When Nb replacing W (Nb<sub>W</sub>) in Ta<sub>2</sub>WMoS<sub>8</sub> (space group P-6m2) (1 of 4 replaced) is calculated with vdW-DF-cx (remark: doubtful: it includes the strain energy of another functional's geometry), the substitution energy is -0.9 eV.
We ran HSE12 on the neutral Ba vacancy (V<sub>Ba</sub>) in Ba<sub>2</sub>PdAu<sub>3</sub>Ga<sub>4</sub> (space group P-4m2) (30 atoms/cell) and found that its density of states within about 0.4 eV of the Fermi level is 0.411 states/eV per atom.
When the (11-20) ordered In<sub>0.75</sub>Ga<sub>0.25</sub>Te surface (space group R-3m) (thickness t = 6.4 Å) is calculated with PET-MAD-S 1.6 (machine-learned potential), the surface energy is 0.3 J/m².
We ran r2SCAN+rVV10+SOC on In replacing Ag (In<sub>Ag</sub>) (6-fold site) in BaAg<sub>2</sub>Bi<sub>2</sub> (space group P-1) (1 of 12 replaced) (remark: doubtful: it includes the strain energy of another functional's geometry) and found that its substitution energy is 0.0 eV.
When a neutral N vacancy (next to 3 Mg, 2 Ta and 1 Ti) in Mg4Ta3TiN8 (space group R-3m) (32-atom cell) is calculated with HSE, the density of states within about 0.4 eV of the Fermi level is 0.213 states/eV per atom.
When Y<sub>3</sub>IrO (space group Cmcm) is calculated with GGA-PBEsol, the volume is 20 Å³ per atom.
We ran GGA-PBEsol on the (11-20) MgHfAs<sub>2</sub> surface (space group R-3m) (thickness t = 5.7 Å) and found that its work function is 4.4 eV.
When CoNi<sub>2</sub>RuCu<sub>3</sub> (space group Imm2) is calculated with vdW-DF, the calculated band gap is 0.0 eV.